amorphous HfO2 with 6.7 OH per nm², reaction [C6H6N]* + InMe3 → Me* + [C6H6N]InMe2 (InMe3 = trimethylindium) at a full inhibitor layer of aniline (bound by aniline + OH* → C6H6N* + H2O; 4.2 per nm²), less one molecule per cell,, 1.19 nm² cell, gas at 10 Pa; transition-state theory on optB88-vdW//r2SCAN+rVV10 (remark: not checked against measurements; from a constrained structure, not a true saddle; one patch of a glass that a learned potential made; the products lie above the transition state; with estimated vibrations); log10 of the net turnover frequency in s⁻¹ at 150 °C, neglecting competing reactions: -8.2; log10 of the net turnover frequency in s⁻¹ at 250 °C, neglecting competing reactions: -5.7; log10 of the net turnover frequency in s⁻¹ at 350 °C, neglecting competing reactions: -4.4
methylated amorphous SiO2 (a model of SiOCH), with 2.8 Si-CH3 and 1.4 OH per nm², carrying the product of O-H* + Ru(EtCp)(NC4H4) → O-Ru(EtCp)* + pyrrole, reaction Ru(EtCp)* + H2 → RuH(EtCp)* + H* (with that H on an atom that held the fragment), 1.45 nm² cell, gas at 10 Pa; transition-state theory on rev-vdW-DF2//r2SCAN+rVV10 (remark: not checked against measurements; one patch of a glass that a learned potential made; the product can fall back, so it assumes a further step that takes 1 s; the reference surface relaxed to a lower form; the slab may have a lower form); log10 of the net turnover frequency in s⁻¹ at 150 °C, neglecting competing reactions: -17.6; log10 of the net turnover frequency in s⁻¹ at 250 °C, neglecting competing reactions: -16.2; log10 of the net turnover frequency in s⁻¹ at 350 °C, neglecting competing reactions: -15.3; log10 of the net turnover frequency in s⁻¹ at 450 °C, neglecting competing reactions: -14.6
bare cubic TaN(100), distorted, reaction MoO2Cl2 → MoO2Cl* + Cl* at a full inhibitor layer of pyridine (bound by pyridine → C5H4N* + ½ H2; 5.2 per nm²), 1.54 nm² cell; r2SCAN+rVV10 (remark: not checked against measurements; the adsorbed precursor is ionized, so this holds only at about one per cell; the ideal slab's distortion is peculiar to this cell; the reference layer relaxed to a lower form); activation energy from the adsorbed state: 2.69 eV
bare W(110), reaction [C6H6N]* + WF6 → F* + [C6H6N]WF5* at a full inhibitor layer of aniline (bound by aniline → C6H6N* + ½ H2; 2.7 per nm²), 1.48 nm² cell; rev-vdW-DF2//r2SCAN+rVV10 (remark: not checked against measurements); ΔE, separated reactants → adsorbed products: -0.70 eV
clean copper (111) surface, reaction Si(NCO)4 → Si(NCO)3* + NCO* at a full inhibitor layer of butanethiol (bound by BuSH → C4H9S* + ½ H2; 6.1 per nm²), 1.48 nm² cell, gas at 10 Pa; transition-state theory on r2SCAN+rVV10 (remark: not checked against measurements; from a constrained structure, not a true saddle; includes a rearrangement of the surface; the inhibitors move aside, over an unknown barrier; with estimated vibrations); log₁₀ of the Arrhenius prefactor for the surface reaction starting from the adsorbed state, in s⁻¹, at 250 °C: 11.8; log k (base 10, k in s⁻¹) for the surface reaction from the adsorbed state at 250 °C: -43.6
clean TiN(100), full inhibitor layer of benzoic acid (bound by PhCOOH → C7H5O2* + ½ H2), 1.78 nm² cell, 5.6 molecules per nm²; r2SCAN+rVV10 (remark: its electronic state is in doubt); work function φ: 2.56 eV
a-Al2O3 with a surface OH coverage of 7.2 per nm², bis(acetylacetonato)dioxomolybdenum adsorbed on a full inhibitor layer of (dimethylamino)trimethylsilane (bound by SiMe3(NMe2) + H* → SiC3H9* + C2H7N; 2.7 per nm²), 1.11 nm² cell, gas at 10 Pa; transition-state theory on HSE06-D3(BJ)//r2SCAN+rVV10 (remark: not checked against measurements; one patch of a glass that a learned potential made; the slab has a lower form; with estimated vibrations); log10 of the equilibrium fractional coverage of the molecular (non-dissociated) precursor state at 250 °C, ignoring its reactions: -5.9
AlN(0001), with NH2 on three in four of the top Al atoms and NH3 on the rest, carrying the product of RuCpEt(CO)2 → Ru(C5H5)Et(CO)* + CO, reaction Ru(C5H5)Et(CO)* + H2 → RuHEt(CO)* + CpH, 1.00 nm² cell; optB88-vdW//r2SCAN+rVV10 (remark: not checked against measurements; the polar slab has an unscreened field; the precursor's own reaction is doubtful); activation energy from the adsorbed state: 0.81 eV; energy of the transition state with respect to the separated reactants: 0.68 eV; ΔEr for non-interacting reactants going to non-interacting products: 1.30 eV
clean ruthenium (0001) surface, reaction Ru(EtCp)2 → C14H17Ru* + H* (by C-H scission; Ru(EtCp)2 = bis(ethylcyclopentadienyl)ruthenium) at a full inhibitor layer of 1-octanethiol (bound by OctSH → C8H17S* + ½ H2; 5.7 per nm²), less one molecule per cell,, 1.57 nm² cell; r2SCAN+rVV10 (remark: not checked against measurements; an unconfirmed saddle; the reference layer relaxed to a lower form); energy of the transition state with respect to the separated reactants: 1.17 eV; activation energy from the adsorbed state: 1.72 eV; inhibitor-induced shift in transition-state energy (inhibited minus uninhibited surface, each at its best site): 3.46 eV
monoclinic ZrO2(-111), hydroxylated (4.5 bridging OH per nm²), reaction Si(nPr)(OMe)3 → Si(nPr)(OMe)2* + OMe* (with one of the surface's OH pulled off it and onto the Si; Si(nPr)(OMe)3 = trimethoxy(propyl)silane), 1.33 nm² cell; HSE06-D3(BJ)//r2SCAN+rVV10 (remark: r2SCAN+rVV10 missed its lab check on barriers; a higher saddle may lie on the way); energy of the transition state with respect to the separated reactants: -1.72 eV
amorphous Si3N4, surface groups: 4.3 NH2/nm² + 4.3 NH/nm², reaction N-H* + Ru(EtCp)2 → N-Ru(EtCp)* + EtCpH (Ru(EtCp)2 = bis(ethylcyclopentadienyl)ruthenium) at a full inhibitor layer of 1,2-ethanedithiol (bound by ethanedithiol + NH2* → C2H5S2* + NH3; 3.4 per nm²), 1.16 nm² cell; optB88-vdW//r2SCAN+rVV10 (remark: not checked against measurements; an unconfirmed saddle; crowded by its periodic images; its edge-sharing tetrahedra may be unusually reactive; one patch of a glass that a learned potential made; the reference layer relaxed to a lower form; the slab has a lower form); activation energy from the adsorbed state: 3.18 eV
clean molybdenum (110) surface, reaction MoCl5 → MoCl4* + Cl* at a full inhibitor layer of FC6H4NH2 (bound by FC6H4NH2 → C6H5NF* + ½ H2; 2.6 per nm²), less one molecule per cell,, 1.54 nm² cell, gas at 10 Pa; transition-state theory on optB88-vdW//r2SCAN+rVV10 (remark: not checked against measurements; its electronic state is in doubt; with estimated vibrations); log k (base 10, k in s⁻¹) for the surface reaction from the adsorbed state at 400 °C: 10.9